{"formula": "Ti substituting for Al at the Σ11 (113)[1-10] symmetric tilt grain boundary in L12 Al3Sc", "case": "1.81 solute atoms per nm²", "xc": "LDA + Landauer transport", "remark": "the same calculation in r2SCAN missed its lab check on pure metals' clean boundaries; the functionals differ widely on the added resistance; what a magnetic solute adds depends strongly on the functional; the functionals differ on the solute's moment; may not be converged; its magnetic state is unsure", "increase in resistance-area product over the clean boundary [fΩ m²]": 0.090, "resistance-area product [fΩ m²]": 1.81, "electron reflection coefficient R (mean) [%]": 50.9, "areal Landauer conductance [×10¹⁵ S/m²]": 0.2818}
{"formula": "P solute at the Σ5 (310)[001] STGB in bcc W", "case": "interstitial segregant, 3.15 atoms/nm² of boundary", "xc": "PBEsol with spin–orbit coupling + Landauer transport", "remark": "the same calculation in r2SCAN missed its lab check on pure metals' clean boundaries; the solute changed the boundary's structure; may not be converged", "increase in resistance-area product over the clean boundary [fΩ m²]": 0.090, "resistance-area product [fΩ m²]": 1.33, "electron reflection coefficient R (mean) [%]": 51.8, "areal Landauer conductance [×10¹⁵ S/m²]": 0.3891}
{"formula": "Σ3 (112)[1-10] symmetric tilt grain boundary in fluorite CoSi2 with Mn at the Si site", "case": "2.89 solute atoms/nm²", "xc": "LDA + Landauer transport", "remark": "the same calculation in r2SCAN missed its lab check on pure metals' clean boundaries; what a magnetic solute adds depends strongly on the functional; may not be converged", "increase in resistance-area product over the clean boundary [fΩ m²]": 0.42, "resistance-area product [fΩ m²]": 2.00, "electron reflection coefficient R (mean) [%]": 62.1, "areal Landauer conductance [×10¹⁵ S/m²]": 0.3105}
{"formula": "F at the Σ7 (321)[-111] symmetric tilt grain boundary in fcc Cu", "case": "substituting for Cu, 1.05 solute atoms per nm²", "xc": "PBEsol + Landauer transport", "remark": "the same calculation in r2SCAN missed its lab check on pure metals' clean boundaries; may not be converged", "increase in resistance-area product over the clean boundary [fΩ m²]": 0.085, "resistance-area product [fΩ m²]": 0.240, "electron reflection coefficient R (mean) [%]": 21.6, "areal Landauer conductance [×10¹⁵ S/m²]": 0.8984}